Compound	Case	Method	Remark	Quadrupole coupling eQVzz/h of ⁶⁹Ga [MHz]	Net spin on the atom (in its Voronoi cell) [electrons]
gallium(III) nitride (GaN)	N_i–Fe_Ga complex, charge +1, spin 5/2, about C1 symmetry, nucleus: Ga with 4 N at 1.89 to 2.09 Å, 3.48 Å from the atom with the most spin	r²SCAN on HSE06 geometries	a state with opposed spins is lower; not HSE06's ground state	64.3	0.026